Simulation summary

When the etch step (*O)3Si(OSi(CH3)3) + HF(g) + H2O(g) → (*O)2SiF(OSi(CH3)3) + *OH + H2O(g) (HF breaking the Si-O back bond, with H2O as the proton's relay) on a-SiO2 slab with a trimethylsilyloxy surface density of 2.1/nm² and a surface OH density of 2.1/nm² (Si site with initial Si-O bond lengths of 1.59, 1.61, 1.65 and 1.65 Å, cleavage of the 1.61 Å bond, 1.45 nm² surface cell) is calculated with HSE06-D3(BJ)//r²SCAN+rVV10 (remark: not checked against measurements; one patch of a glass that a learned potential made; one site of one small amorphous model), the total adsorption energy of the two co-adsorbed reactants (negative for exothermic adsorption) is -1.06 eV, the E(separated products) − E(separated reactants) is -0.07 eV, the ΔE_rxn (separated reactants → separated products, best site found) is -1.39 eV and the energy of the adsorbed products relative to the separated reactants is -0.51 eV.
When the etch step (*Ge)(*GeH)2GeH + CF2(g) → (*Ge)(*GeH)GeH-CF2-*GeH (CF2 inserting into the Ge-Ge chain bond) on H-covered Ge(110) with one adatom bound to each topmost Ge (1.36 nm² surface cell) is calculated with transition-state theory on HSE06-D3(BJ)//r²SCAN+rVV10 (remark: r2SCAN+rVV10 missed its lab check on barriers; a barrierless path may exist), the log base 10 of the number of barrier crossings per second per open site from the gas at 25 °C and 1 Torr is -11.6, the log base 10 of the number of barrier crossings per second per open site from the gas at 250 °C and 1 Torr is -6.0, the log base 10 of the number of barrier crossings per second per open site from the gas at 600 °C and 1 Torr is -2.9 and the log10(k/s⁻¹) for barrier crossing from the adsorbed state at 25 °C is -3.4.